r²SCAN+rVV10 run on Li₂HfTe₃ (lithium hafnium telluride) (#12), (001) facet finished: surface energy σ = 0.39 J/m²
r²SCAN run on B3 Co2 Ni1 Ta1 W2 (#62), (100) facet, no spin finished: surface energy σ = 3.92 J/m²
r²SCAN run on AcCo2Si2 (P4/nmm), (001) surface finished: surface energy σ = 1.33 J/m²
r²SCAN run on Al5 Be1 Li4 Mg4 Na1 Te20 Zn5 (#82), (310) facet (remark: may be polar) finished: surface energy σ = 0.41 J/m²
r²SCAN run on rhombohedral cadmium metastannate, (0001) facet finished: surface energy σ = 0.70 J/m²
r²SCAN run on Ge1 Si3 Ti2 (#5), (110) facet finished: surface energy σ = 1.62 J/m²
r²SCAN+rVV10 run on Cl4 Cs2 Ge1 (#62), (101) facet finished: surface energy σ = 0.22 J/m²
GGA-PBEsol run on CoNiSi₂ (cobalt nickel silicide) (#4), (101̄) facet, no spin finished: surface energy σ = 1.63 J/m²
r²SCAN run on LiScRh4Ga2 (R-3m), (02-21) surface finished: surface energy σ = 1.97 J/m²
r²SCAN+rVV10 run on Ag5 Bi1 Cs12 Cu1 Te24 V5 (#22), (001) facet finished: surface energy σ = 0.19 J/m²
r²SCAN+rVV10 run on InNbO3 (R3m), (10-10) surface finished: surface energy σ = 0.57 J/m²
r²SCAN+U run on Ni₁₇Ga₆O₂₆ (nickel gallium oxide) (#1), (11̄1) facet finished: surface energy σ = 1.50 J/m²
r²SCAN run on NbZnGaAl intermetallic (#47), (111) facet finished: surface energy σ = 0.98 J/m²
r²SCAN+rVV10 run on Tl2Sn2S5 (C2/c), (10-1) surface finished: surface energy σ = 0.36 J/m²
r²SCAN run on C1 La2 Si1 (#11), (100) facet finished: surface energy σ = 0.47 J/m²
r²SCAN run on Ba₄Nb₂O₉ (barium niobium oxide) (#13), (100) facet finished: surface energy σ = 0.59 J/m²